Calculated properties

- Ta11Pt4 in P4_2/mnm: r²SCAN elastic shear modulus 110 GPa, Young modulus 287 GPa
- PtICl in P-1: r²SCAN+rVV10 net magnetization 0.0 μ_B/atom
- CuCd2InSe4 in Cm: r²SCAN+rVV10 lowest formation energy of an AB + BA antisite defect pair -0.06 eV
- (010)-oriented Mn5FeCo6 surface in Cmmm: r²SCAN work function Φ 4.4 eV
- BiTeSe in C2/m: r²SCAN+rVV10 calculated density 7.00 g/cm^3, energy relative to the most stable decomposition products 52 meV per atom, E_coh 2.86 eV per atom
- (112)-oriented MgPd5Te surface in P4/mmm: the study of adsorption in HSE06 (starting from r²SCAN's structures) C adsorption energy (HSE06) 2.809 eV
- Sr4Pd3Ge in Amm2: r²SCAN elastic shear modulus 18 GPa, Young modulus 46 GPa
- Ba6ThO8 in Fm-3m: DD-r²SCANH with spin-orbit coupling offset of the lowest direct gap above the band gap computed with DD-r²SCANH 0.00 eV
- PbBe15Te8S8 in C2: r²SCANh ΔHf -0.7 eV per atom
- Y3GaN in Pm-3m: r²SCAN volume 21 Å3/atom
- (211)-oriented GaAlSb2 surface in P-4m2: r²SCAN+rVV10 γ_surf 0.8 J/m^2
- (102)-oriented Co2MnAl surface in P4/mmm, slab: large: r²SCAN energy of fluorine adsorption with the regularized-restored SCAN (r²SCAN) functional -1.463 eV
- WNi3 in Pmmn: r²SCAN elastic shear modulus 105 GPa, Young modulus 280 GPa
- K3GdBr3Cl3 in P2_1: r²SCAN+rVV10 (remark: the magnetic order is undecided) largest atomic magnetic moment 6.94 μB, magnetization 0.25 T, E(lowest non-FM order) − E(FM) 0.0 meV per magnetic atom
- MgCdTe2 in P-4m2, phosphorus atom occupying a tellurium lattice site: the study of a defect in DD-RSH-CAM (with r²SCAN+rVV10's lattice and size correction) donor level below the CBM (DD-RSH-CAM) 2.24 eV, DD-RSH-CAM acceptor transition level of the defect relative to the valence band maximum 0.66 eV, distance of the deepest charge transition level from the closer band edge, calculated with DD-RSH-CAM 0.66 eV
- orthorhombic magnesium silicon nitride: r²SCAN+rVV10 ΔHf -1.4 eV per atom